Computed values

crystal	symmetry	system	functional	remark	result
hexagonal ordered Ta₀.₈₇₅Nb₀.₁₂₅N	P6̄m2	-	DFT (PBEsol)	-	density of states within about 0.4 eV of the Fermi energy 0.179 states/eV per atom; maximum zone-centre vibrational frequency of the computational cell 672.0 cm^-1; mixing energy relative to NbN and TaN in the P63/mmc structure -1.913 meV/atom
cubic Cu3 Dy1 Fe4 O12	Im3̄	neutral iron vacancy (V(Fe)), pure-element reservoirs, 40-atom supercell	HSE06 hybrid DFT	doubtful: it includes the strain energy of another functional's geometry	E_form 3.49 eV
monoclinic BaBiBO₄ (barium bismuth oxyborate)	C2/m	-	r2SCAN meta-GGA	doubtful	hole conductivity effective mass (directional harmonic mean) 3.024 mₑ
CoPt3Al4	R3	-	HSE06 hybrid DFT	-	mean atomic volume 13.9 Å3/atom
trigonal ordered Zr₀.₇₅Ti₀.₂₅Sb₀.₅As₀.₅	P3m1	neutral antimony antisite on the titanium site (Sb(Ti)), 32-atom supercell	HSE06 hybrid DFT	-	density of states within about 0.4 eV of the Fermi energy 0.314 states/eV per atom
triclinic S7 Te1 V1 W3	P1	-	r2SCAN+D3(BJ)	-	a-axis length 3.216 Å; unit cell dimension b 5.556 Å; unit-cell edge length c 12.90 Å
trigonal F2 O6 P2 Ti1	P3̄m1	free-standing 2D crystal, number of layers: 1	HSE06+D3	-	mean NN distance 1.546 Å; vertical height h between the lowest and highest atoms 6.132 Å; a-axis length 5.206 Å
monoclinic ordered Sn₀.₅Si₁.₅GeC	C2	neutral germanium vacancy (V(Ge)), 32-atom supercell	TPSSh	-	calculated largest energy gap near the Fermi level 0.365 eV; calculated energy of the lowest unoccupied state relative to the highest occupied state 0.365 eV
tetragonal Ag8 Cr1	I4/mmm	(001) surface plane, thickness t = 6.1 Å	HSE06 hybrid DFT	doubtful	density of states within about 0.2 eV of the Fermi energy 0.311 states/eV per atom
Mn2PdAu3	Cmmm	neutral Au vacancy (next to 4 Au, 6 Mn and 2 Pd), 36-atom cell	r2SCAN meta-GGA	-	density of states within about 0.4 eV of the Fermi energy 0.379 states/eV per atom; M_tot per cell 0.000 μB; largest on-site spin moment 4.396 μB
tetragonal Ag1 In1 Mg2 Te4	I4̄2m	substitutional cadmium impurity at the indium site (Cd(In)), 1 out of 5	MACE-MPA-0 (machine-learned potential)	-	substitution energy 0.07 eV
γ-Nb4N3	I4/mmm	W substituting for Nb (5-fold site), 1 in 20	r2SCAN meta-GGA	-	substitution energy 1.98 eV